Calculated properties

Task: estimate the PBEsol on r2SCAN geometries result for vacancy-mediated migration of zirconium in CMo [P6̄m2] (occupying the Mo lattice site, associated with a missing Mo atom) (remark: the same calculation in r2SCAN missed its lab check).
Answer: Q at fixed vacancy concentration 2.66 eV

Q: What does optB86b-vdW on r2SCAN geometries give for vacancy-mediated migration of platinum in IrO₂ [P4₂/mnm] (occupying the Ir lattice site, associated with a missing Ir atom) (remark: the same calculation in r2SCAN missed its lab check; a structure wasn't relaxed in its final electronic state)?
A: The Q at fixed vacancy concentration is 4.45 eV.

Task: estimate the PBEsol on r2SCAN geometries result for vacancy-mediated migration of bismuth in Al₂Cu [I4/mcm] (occupying the Al lattice site, associated with a missing Al atom) (remark: the same calculation in r2SCAN missed its lab check; an upper bound).
Answer: Q at fixed vacancy concentration 0.45 eV

Task: estimate the r2SCAN meta-GGA result for Be migration by the vacancy mechanism in RhSi [Pnma] (on Si's site, paired with a vacancy of Si, axes b < a < c) (remark: this method missed its lab check).
Answer: Q at fixed vacancy concentration 0.71 eV

Task: estimate the optB86b-vdW on r2SCAN geometries result for Rh migration by the vacancy mechanism in MoP [P-6m2] (on Mo's site, paired with a vacancy of Mo) (remark: the same calculation in r2SCAN missed its lab check).
Answer: Q at fixed vacancy concentration 3.57 eV

Q: What does optB86b-vdW on r2SCAN geometries give for vacancy-mediated migration of rhodium in Si₂Ta [P6₂22] (occupying the Ta lattice site, associated with a missing Ta atom) (remark: the same calculation in r2SCAN missed its lab check; an upper bound; a lower path may be missing)?
A: The Q at fixed vacancy concentration is 5.04 eV.

Task: estimate the RPBE on r2SCAN geometries result for vacancy-mediated migration of silver in SiTi [Pnma] (replacing silicon, paired with a silicon vacancy, with b < c < a) (remark: the same calculation in r2SCAN missed its lab check; an upper bound).
Answer: Q at fixed vacancy concentration 2.75 eV

Task: estimate the RPBE on r2SCAN geometries result for vacancy-mediated migration of chromium in AlNi [Pm3̄m] (occupying the Ni lattice site, associated with a missing Ni atom) (remark: the same calculation in r2SCAN missed its lab check; an upper bound).
Answer: Q at fixed vacancy concentration 2.39 eV

Q: What does optB86b-vdW on r2SCAN geometries give for vacancy-mediated migration of gold in AlRh [Pm3̄m] (occupying the Rh lattice site, associated with a missing Rh atom) (remark: the same calculation in r2SCAN missed its lab check; an upper bound)?
A: The Q at fixed vacancy concentration is 3.02 eV.